First-principles data

Ca2Pd3Cu (#166) | r2SCAN | C_abs/V of a small sphere in water (400–700 nm) 21 μm²/μm³ | C_abs/V of a small sphere in water (700–1350 nm) 5.8 μm²/μm³
W2Ni5Ir2 (#2) | r2SCAN | C_abs/V of a small sphere in water (400–700 nm) 8.7 μm²/μm³ | C_abs/V of a small sphere in water (700–1350 nm) 3.4 μm²/μm³
Ag6AuBi (P4/mmm) | r2SCAN | C_abs/V of a small sphere in water (400–700 nm) 22 μm²/μm³ | C_abs/V of a small sphere in water (700–1350 nm) 2.7 μm²/μm³
TiTc4Al (#65) | r2SCAN | C_abs/V of a small sphere in water (400–700 nm) 5.4 μm²/μm³ | C_abs/V of a small sphere in water (700–1350 nm) 2.7 μm²/μm³
NbMn2 (Fd-3m) | r2SCAN | C_abs/V of a small sphere in water (400–700 nm) 11 μm²/μm³ | C_abs/V of a small sphere in water (700–1350 nm) 3.5 μm²/μm³
ζ-Cu10Sn3 (#176) | r2SCAN | C_abs/V of a small sphere in water (400–700 nm) 15 μm²/μm³ | C_abs/V of a small sphere in water (700–1350 nm) 4.3 μm²/μm³
ScPtIn4 (#63) | r2SCAN | C_abs/V of a small sphere in water (400–700 nm) 11 μm²/μm³ | C_abs/V of a small sphere in water (700–1350 nm) 3.9 μm²/μm³
Cu3GeO4 (#121) | r²SCAN+U | C_abs/V of a small sphere in water (400–700 nm) 6.8 μm²/μm³ | C_abs/V of a small sphere in water (700–1350 nm) 12 μm²/μm³
La2Pt7 (#166) | r2SCAN | C_abs/V of a small sphere in water (400–700 nm) 13 μm²/μm³ | C_abs/V of a small sphere in water (700–1350 nm) 4.1 μm²/μm³
Sc4Ge2O (I4/mmm) | r2SCAN | C_abs/V of a small sphere in water (400–700 nm) 16 μm²/μm³ | C_abs/V of a small sphere in water (700–1350 nm) 6.9 μm²/μm³
MnRuP (#189) | r2SCAN | C_abs/V of a small sphere in water (400–700 nm) 9.1 μm²/μm³ | C_abs/V of a small sphere in water (700–1350 nm) 4.3 μm²/μm³
TiTaPd2 (#123) | r2SCAN | C_abs/V of a small sphere in water (400–700 nm) 18 μm²/μm³ | C_abs/V of a small sphere in water (700–1350 nm) 4.3 μm²/μm³